{"compound": "Hf-doped cubic SrTiO3 (Pm-3m) with 12.5% of the Ti sites substituted (2.1×10²¹ cm⁻³)", "system": "periodic array of neutral dopants, at the undoped r2SCAN lattice, no spin-orbit coupling", "method": "HSE06 on r2SCAN geometries", "remark": "not checked against measurements; forms that distort the whole host were lower", "Ω_cell × rms electron–dopant matrix element M_kk′ for k and k′ 0.80 Å⁻¹ apart at 0.09 eV from the band edge [eV Å³]": 85}
{"compound": "Ia-3 In2O3 with 9.5×10²⁰ P atoms/cm³ occupying 3.12% of the In positions", "system": "periodic array of neutral dopants, site beside 6 O, at the undoped r2SCAN lattice, site symmetry 2, no spin-orbit coupling", "method": "LAK on r2SCAN geometries", "remark": "not checked against measurements", "Ω_cell × rms electron–dopant matrix element M_kk′ for k and k′ 0.62 Å⁻¹ apart at 1.21 eV from the band edge [eV Å³]": 11}